O4V (C2/c) by r²SCAN+D3(BJ) => theoretical density 3.314 g/cc, nearest-neighbor distance averaged over all atoms 1.532 angstrom, a 10.85 angstrom, unit-cell edge length b 8.254 angstrom, unit-cell edge length c 5.606 angstrom, cell angle beta (conventional cell) 113.4 deg